DFT (r2SCAN) gives ZrTa3C4 (zirconium tantalum carbide) (space group No. 139) a heat of formation of -0.78 eV atom⁻¹. DFT (r2SCAN) predicts that Zr2ZnC (zirconium zinc carbide) (space group No. 63) has a heat of formation of -0.69 eV atom⁻¹. DFT (r2SCAN) predicts that the Ti-Ta-Al compound TiTaAl6 (space group No. 123) has a heat of formation of -0.40 eV atom⁻¹. DFT (r2SCAN) predicts that Pd4Ga3Ge (palladium gallium germanide) (space group No. 146) has a heat of formation of -0.58 eV atom⁻¹. r2SCAN+rVV10 predicts that Y2Ti3O9 (yttrium titanium oxide) (space group No. 33) has a heat of formation of -3.59 eV atom⁻¹. DFT (r2SCAN) predicts that TaNbO4 (tantalum niobium oxide) (space group No. 12) has a heat of formation of -2.82 eV atom⁻¹. r2SCANh gives perovskite GaLuO3 a heat of formation of -3.00 eV atom⁻¹. r2SCAN+rVV10 predicts that ScTaGe (scandium tantalum germanide) (space group No. 129) has a heat of formation of -0.68 eV atom⁻¹. DFT (r2SCAN) gives K2O6Si2Zn (space group No. 20) a heat of formation of -2.58 eV atom⁻¹. r2SCAN+rVV10 gives Tb5Te6 (terbium telluride) (space group No. 12) a heat of formation of -1.65 eV atom⁻¹. DFT (r2SCAN) predicts that Y2Ir2Zn (space group Immm) has a heat of formation of -0.84 eV atom⁻¹. r2SCAN+rVV10 predicts that K4Au6S5 (space group P-62c) has a heat of formation of -0.70 eV atom⁻¹.